DFT results

When the aqueous oxidation of the Si-H bond of Si-H on the dimer of a nine-atom cage cut from Si(100) and capped with H (a cluster model of silicon) by peracetic acid (3 further explicit waters, etchant at 1 mol/L, one-step oxidation) is calculated with LC-ωPBE-D3(BJ)/SMD//B3LYP-D4 (remark: this method missed its lab check), the Gibbs free energy of activation from the separated reactants, Si–O and H–O forming, Si–H and O–O breaking, H transferred, T = 25 °C is 153.8 kJ mol⁻¹. When the aqueous cleavage of the W-O bond of WO2(OH)-OWO2OH (a cluster model of WO3) by OH⁻ (2 further explicit waters, etchant at 1 mol/L, hydrolysis) is calculated with PBE0-D3(BJ)/SMD//B3LYP-D4 (remark: this method missed its lab check; in ωB97M-V/SMD it lies below a neighboring minimum, so is no barrier from that side; includes the metal's uptake of water; the metal may hold too few waters; forms with a further bridge, which can be much lower, were left out), the Gibbs free energy of activation for W–O bond cleavage at 25 °C relative to the separated reactants is -89.8 kJ mol⁻¹. We ran LC-ωPBE-D3(BJ)/SMD//B3LYP-D4 on the aqueous cleavage of the Ga-O bond of Ga(OH)2(H2O)-OZn(OH)(H2O)2 (a cluster model of an oxide of In, Ga, Zn or Sn, such as IGZO or ITO) by OH⁻ (3 further explicit waters, etchant at 1 mol/L, hydrolysis) (remark: this method missed its lab check; includes the metal's uptake of water; the metal may hold too few waters; forms with a further bridge, which can be much lower, were left out) and found that its Gibbs free energy of activation for Ga–O bond cleavage at 25 °C relative to the separated reactants is 3.6 kJ mol⁻¹. When the aqueous cleavage of the W-O bond of WO2(OH)-OWO2OH (a cluster model of WO3) by acid hydrolysis with H3O⁺ (no further explicit waters, etchant at 1 mol/L, hydrolysis) is calculated with ωB97M-V/SMD//B3LYP-D4 (remark: this method missed its lab check; in ωB97M-V/SMD it lies below a neighboring minimum, so is no barrier from that side; includes the metal's uptake of water; the metal may hold too few waters; with so few waters the separated reactants lie too high, so the etchant seems too reactive; forms with a further bridge, which can be much lower, were left out), the Gibbs free energy of activation for W–O bond cleavage at 25 °C relative to the separated reactants is 18.0 kJ mol⁻¹. We ran ωB97M-V/SMD//B3LYP-D4 on the aqueous oxidation of the Si-Si bond of SiH3-SiH3 (a cluster model of silicon) by H2O2 with H3O⁺ (3 further explicit waters, etchant at 1 mol/L, its parts already together, one-step oxidation) (remark: this method missed its lab check) and found that its activation Gibbs energy ΔG‡ with respect to separated reactants, 2 Si–O bonds forming as Si–Si and O–O bonds break, with 2 H transfers, 25 °C is 132.7 kJ mol⁻¹.